Simulation summary

[r2SCAN-D4//PBE0-D3(BJ)] gas-phase reaction SnCl2(OiPr)2 → SnCl2(OiPr) + OiPr (remark: not checked against measurements): reaction enthalpy for bond cleavage at 298 K = 283.8 kJ/mol
[rev-vdW-DF2//r2SCAN+rVV10] a-HfO2 (6.7 OH/nm²), reaction O-H* + B2H6 → O-B2H5* + H2, in-plane cell area 1.19 nm² (remark: not checked against measurements; one patch of a glass that a learned potential made; other bonds change too): final-state energy with products adsorbed, relative to reactants at infinite separation = -0.68 eV, ΔE_rxn (separated reactants → separated products) = -0.61 eV, desorption energy of the gaseous by-product = 0.07 eV
[PBE0-D3(BJ)] gas-phase reaction Ni(mmp)2 → Ni(mmp) + mmp, mmp: 1-methoxy-2-methyl-2-propoxo: shortest Ni–O bond distance to the departing ligand in the reactant = 1.812 Å, longest Ni-O bond length to the leaving ligand in the reactant = 2.097 Å, total bond order to the leaving ligand (Wiberg-Mayer analysis) = 0.68, QTAIM charge of the leaving ligand in the reactant = -0.61 e, vertical electronic dissociation energy (unrelaxed fragments) = 447 kJ/mol
[ωB97M-V//ωB97X-D3(BJ)] the gas-phase dissociative ionization e⁻ + Mg(OH)(OiPr) → Mg(OH)⁺ + OiPr + 2 e⁻ (remark: not checked against measurements): thermodynamic energy threshold E_thr at 0 K = 11.46 eV
[transition-state theory on rev-vdW-DF2//r2SCAN+rVV10] TiN(100) (clean surface), reaction MoCl5 → MoCl4* + Cl* at a full inhibitor layer of acetylacetone (enol) (bound by Hacac → C5H7O2* + ½ H2; 3.4 per nm²), less one molecule per cell,, 1.78 nm² periodic slab, gas held at 10 Pa (remark: not checked against measurements; an unconfirmed saddle; with estimated vibrations): k_B T² d ln k/dT for the reaction from the adsorbed state at 400 °C = 0.38 eV, log10 of the rate constant from the adsorbed state in s⁻¹ at 400 °C = 10.3, lg(k_rev/s⁻¹), T = 400 °C = -3.8, lg of the reactive collision probability at the surface at 400 °C = 0.0
[PBEsol] Au2YSi2 (space group I4/mmm, tetragonal), r2SCAN lattice parameters and atomic positions: ballistic conductance per unit area across the (001) plane = 0.458 ×10¹⁵ S/m², ballistic conductance per unit area across the (100) plane = 0.432 ×10¹⁵ S/m², ballistic conductance per unit area across the (110) plane = 0.429 ×10¹⁵ S/m², ballistic conductance per unit area across the (101) plane = 0.446 ×10¹⁵ S/m², ballistic conductance per unit area across the (111) plane = 0.434 ×10¹⁵ S/m²
[HSE06 on r2SCAN geometries] amorphous In-Zn mixed oxide with a molar In-to-Zn ratio of 2:1, O atom (bonded to 2 In and 1 Zn; 3.86 Å from the defect) at interstitial H (charge -1; as a hydroxyl; nearest metals In at 2.5 Å, In at 2.8 Å, In at 2.8 Å, In at 3.1 Å and In at 3.4 Å) (remark: such values missed their lab check; a learned potential made the glass; metals trap two of the electrons, and in HSE06 such forms are almost never as stable as charge +1; includes a lasting rearrangement of the glass): ¹⁷O quadrupolar coupling constant C_Q = 5.34 MHz
[r2SCAN+rVV10] AlN (wurtzite), Mg content 16.7% and Si content 16.7% of cation sites, (0001) film, in-plane biaxial strain -1%, a single quasi-random Al32Mg8Si8N48 configuration: ECN(Al) = 3.9, d_mean(Al), bond length = 1.875 Å, ECN(Mg) = 3.9, d_mean(Mg), bond length = 2.016 Å, ECN(Si) = 3.9, d_mean(Si), bond length = 1.763 Å
[r2SCAN+rVV10] Zn-doped wurtzite GaN with 6.25% cation substitution and compensating N vacancies on 2.08% of N sites, cell and ions relaxed to zero stress, single Ga45Zn3N47 SQS cell: (Z*_11 + Z*_22)/2 of Ga, mean, with axis 3 along c = 2.60 e, average Born effective charge of Ga along the c axis = 2.77 e, (Z*_11 + Z*_22)/2 of Zn, mean, with axis 3 along c = 1.95 e, average Born effective charge of Zn along the c axis = 1.53 e, (Z*_11 + Z*_22)/2 of N, mean, with axis 3 along c = -2.61 e, average Born effective charge of N along the c axis = -2.75 e
[RPBE//rev-vdW-DF2] *AlH2 → *AlH + *H on Al3Ta(110) (Al-terminated) (remark: the saddle has no imaginary mode on a rigid slab; the top lies below the separated reactants or products): reaction barrier measured from the adsorbed reactant = 0.45 eV
[harmonic transition-state theory on r2SCAN+rVV10//rev-vdW-DF2] *SiBr2N(CH3)2 → *SiBrN(CH3)2 + *Br on Mo3Si(110) (Si-terminated) (remark: the same calculation in rev-vdW-DF2 missed its lab check on barriers; no saddle was found on the path): log10 of the forward rate constant in s⁻¹ at 200 °C = 12.0, log10 of the forward rate constant in s⁻¹ at 300 °C = 12.6, log10 of the forward rate constant in s⁻¹ at 400 °C = 13.1, log10 of the reverse rate coefficient in s⁻¹ per surface site at 300 °C, for unit coverages of the reacting species = 11.4
[r2SCAN] wurtzite ZnO with Mg on 25% of the cation sites, with the dopants confined to every second basal plane, stress-free, Zn36Mg12O48 cell, uniform polarization reversal through the layered hexagonal structure (remark: not checked against measurements): energy barrier to polarisation reversal, ΔE_b = 74.4 meV per formula unit, ΔE(reversed − initial), same dopant site occupancy = 0.0 meV per formula unit
[binary-encounter-Bethe (BEB) theory on Hartree-Fock orbitals with an ωB97M-V threshold] gaseous CrO2(OH)2, name: dihydroxodioxochromium (remark: not checked against measurements; its ionization threshold is unsure; Hartree-Fock's electronic state may differ from DFT's): total ionization cross section at an incident electron energy of 100 eV = 8.45 Å², total ionization cross section at an incident electron energy of 200 eV = 7.60 Å², total ionization cross section at an incident electron energy of 500 eV = 4.94 Å², total ionization cross section at an incident electron energy of 1000 eV = 3.13 Å²
[rev-vdW-DF2] cyclo-CCH(O)CH2CH2CCHCHCH_ads at the Rh(211) surface: shortest adsorbate-to-substrate O–Rh bond distance = 2.07 Å, shortest adsorbate-to-substrate C–Rh bond distance = 2.06 Å, intramolecular O–C bond length of the adsorbed species = 1.44 Å, r_max(C–C), adsorbate-internal bonds = 1.54 Å
[ωB97X-D3(BJ)] gaseous SiBr3⁻, singlet, anion of: tribromosilyl radical: r(Si-Br) (center to ligand) = 2.357 Å, Br–Si–Br valence angle = 97 °
[harmonic transition-state theory on r2SCAN+rVV10//rev-vdW-DF2] dissociation of adsorbed CHCHCCHCH into adsorbed CHCHCCHC and adsorbed H on the Si-terminated (021) surface of C49-TiSi2 (indexed with a < c < b) (remark: the same calculation in rev-vdW-DF2 missed its lab check on barriers): log10 of the forward rate constant in s⁻¹ at 200 °C = 6.5, log10 of the forward rate constant in s⁻¹ at 300 °C = 7.7, log10 of the forward rate constant in s⁻¹ at 400 °C = 8.5, log10 of the reverse rate coefficient in s⁻¹ per surface site at 300 °C, for unit coverages of the reacting species = 9.0